| crystal | symmetry | case | functional | remark | result |
|---|---|---|---|---|---|
| calcium copper silicide CaCu3Si | I4mm | fixed CaPt3Si cell | DFT (r2SCAN) | - | resistivity times mean free path, ρλ (along c) 11.84 10⁻¹⁶ Ω m² |
| titanium copper silicide Ti3Cu4Si2 | P-62m | fixed Ti3Cu4Ge2 cell | DFT-PBEsol | doubtful | resistivity from phonons at 300 K (in the basal plane) 84.09 μΩ cm; resistivity from phonons at 300 K (along c) 72.33 μΩ cm; electron-phonon coupling constant λ 0.260; electrons' mean free path at 300 K 3.651 nm |
| barium tin fluoride BaSnF6 | Fm-3m | - | DD-r2SCANH+SOC | doubtful: the k-points may have missed a band edge, or a crossing of bands | computed band gap 12.74 eV |
| Ta-Nb-Rh compound TaNb2Rh3 | P4/mmm | - | hybrid DFT (HSE06) | - | volume 15.4 Å³ per atom |